Calculated properties

rev-vdW-DF2 gives the band of the antisymmetric C-H stretch of CH3 bonded to Si (6 modes per cell) at the reacting site before the step O-SiMe3* + BCl3 → O-BCl2* + SiMe3Cl (earlier: SiMe3(NMe2) binds at O-H and loses NMe2 as HNMe2) on α-cristobalite SiO2(101) with 4.9 single silanols per nm² (1.6 nm² cell) a ⟨d⟩ of the stretching bonds of 1.103 Å.
PBEsol predicts that polar orthorhombic (Pca21) HfO2 with N on 3.12% of the anion sites and compensating vacancies on 1.56% of the O sites ((111) orientation, -2% equibiaxial strain, Hf32O61N2 simulation cell, homogeneous P reversal via polar/spacer layer role exchange) (remark: the same calculation in r2SCAN+rVV10 missed its lab check; real films switch at far lower fields) has an intrinsic coercive field for forward switching, from the steepest slope of the energy path of 12.2 MV/cm and an Ec,int from the path's maximum slope, backward direction of 9.1 MV/cm.
r2SCAN gives hydrogen in an interstitial position next to a magnesium-for-indium substitution in zinc-blende indium(III) phosphide [F-43m] (charge 0, C3v symmetry, local vibrational mode: the 3rd highest of 8, 2-fold degenerate) (remark: the cell may be too small) a mode kinetic energy fraction on the defect H of 0.35, a kinetic energy distribution (KED) fraction for one phosphorus atom 1.41 Å from the defect's hydrogen of 0.22, a mode kinetic energy fraction on the defect Mg of 0.14, a mode KE fraction on one P at 2.46 Å from defect Mg (max. of 3 values) of 0.07, a kinetic energy fraction of the mode localized on the 2nd largest contributor of the 3 P neighbors at 2.46 Å from the defect Mg of 0.07 and a mode KE fraction on one P at 2.46 Å from defect Mg (3rd highest of 3 values) of 0.07.
RPBE//r2SCAN+rVV10 gives the reaction HI(g) → I(surface) + 1/2 H2(g) on Nb(110) + 6.5 I/nm² (adsorbed on the bare surface) (surface unit cell of 0.92 nm²) (remark: r2SCAN+rVV10 missed its lab check) a coverage-averaged reaction energy, 0 → this coverage of -2.03 eV.
r2SCAN gives an O atom (bonded to 3 Ga; 3.14 Å from the defect) at interstitial H (charge +1; as a hydroxyl; nearest metals Ga at 2.3 Å, Zn at 2.4 Å, Ga at 2.5 Å, Ga at 2.5 Å and Zn at 2.6 Å) in a-GaZnO (Ga:Zn = 2:1) (remark: not checked against measurements; a learned potential made the glass; without the cell's charged background, about 0.2 eV higher per unit of positive charge; with the core hole its sign may differ) an initial-state O 1s core-level binding energy shift relative to the O average in the defect-free film of 0.44 eV and an initial-state O 1s core-level shift (CLS) from the same atom's binding energy in the pristine structure of -0.04 eV.
harmonic transition-state theory on RPBE//rev-vdW-DF2 predicts that the reaction NH* → H* + N* on Al/Co-terminated CoAl(110) precovered with 6.6 AlCl per nm² (0.91 nm² surface supercell) (remark: the barrier may be too high, as the path starts above the reactants' lowest state; the layer rearranges into a higher form than its reference, and a lower one may exist) has a log₁₀ of the forward rate constant kf (s⁻¹) at 200 °C of -3.3, a log₁₀ of the forward rate constant kf (s⁻¹) at 300 °C of -0.3, a log₁₀ of the forward rate constant kf (s⁻¹) at 400 °C of 1.7 and a log10(k_rev/s⁻¹) at 300 °C, per site at unit coverages of -0.4.
r2SCAN with semicore states gives an In atom (bonded to 5 O at 2.06 to 2.18 Å) in amorphous In-Ga oxide (In:Ga = 1:1) (defect-free, quenched sample 6) (remark: such values missed their lab check, which had only other elements; a learned potential made the glass) a nuclear quadrupole interaction constant C_Q(¹¹⁵In) of 459 MHz.
HSE06 ΔSCF on r2SCAN+rVV10 geometries gives a C atom (bonded to 2 H, N and C; one of 4 alike) of intact adsorbed SiH2(NEt2)2 on hydroxylated m-ZrO2(-111) at a bridging OH coverage of 4.5 nm⁻² (coverage 0.75 × 10¹⁴ cm⁻²) (remark: its lab check passed, but had no case like this; a bond of the surface opens) an EB(C 1s) (adsorbate-free surface E_vac = 0, calibrated to one experimental line) of 289.98 eV.